B1 yttrium antimonide by DFT-r2SCAN => mean density of states in a window of roughly ±0.2 eV centred on E$_{F}$ 0.110 states/eV per atom, G$_{Hill}$ 39.78 GPa, isotropic Young's modulus in the Voigt–Reuss–Hill (VRH) scheme 98.78 GPa, second-order elastic constant C$_{11}$ 151.6 GPa, second-order elastic constant C$_{12}$ 19.73 GPa, second-order elastic constant C$_{44}$ 28.02 GPa
ScSbSe3, sheet by DFT (LDA) => electron effective mass m* 0.18 m_e
CSi$_{5}$ (C222), biaxial ε$_{∥}$ = +4.5%, (010) plane by DFT-PBEsol => volume 17.0 Å³ per atom
CdO (Fm-3m), -1% biaxial strain in the (110) plane by DFT (LDA) => mean density of states in a window of roughly ±0.2 eV centred on E$_{F}$ 0.222 states/eV per atom, mean Fermi velocity ⟨v$_{F}$⟩ 2.306 10⁵ m/s
SrSiF (R$\bar{3}$m) by RPA@r²SCAN => formation enthalpy -2.24 eV per atom
MnFe8Pt3Pd4 (P4mm) by DFT-r2SCAN => magnetic moment per atom 1.93 Bohr magnetons per atom
BaHgIn (P6$_{3}$/mmc) by DFT-PBEsol => formation enthalpy -0.52 eV per atom
La3FeInS7 (P63) by DFT (LDA) (remark: not the ground state) => calculated bandgap 0.00 eV
ordered Ru$_{2}$Si$_{0.5}$Ge$_{0.5}$ (Pmc2$_{1}$) by DFT-PBEsol => volume 13.2 Å³ per atom
Lu3AlO (Pm-3m) by mBEEF => mean density of states in a window of roughly ±0.2 eV centred on E$_{F}$ 0.664 states/eV per atom
HfInS$_{2}$ (R$\bar{3}$m) by DFT-r2SCAN => bulk elastic modulus 39 GPa
tetragonal BaCuCrAs2 (I-4m2, #119), uud state by DFT-r2SCAN (remark: doubtful) => energy relative to the ferromagnetically initialized state 300.2 meV per Cr atom
ordered Ta$_{1.5}$Nb$_{0.5}$O$_{5}$ (Cm), biaxial ε$_{∥}$ = +1.6%, (001) plane by evGW@r²SCAN => calculated minimum vertical band gap 3.623 eV
NaPbTiBiO$_{6}$ (F$\bar{4}$3m) by MACE-MPA-0 (machine-learned potential) => volume 13.6 Å³ per atom
SrCd$_{5}$Bi$_{4}$ (P$\bar{3}$m1) by DFT-HSE06 => calculated bandgap 0.00 eV
MoSnTe$_{4}$ (Cmc2$_{1}$) by mBEEF (remark: doubtful: it includes the strain energy of another functional's geometry) => formation enthalpy -0.05 eV per atom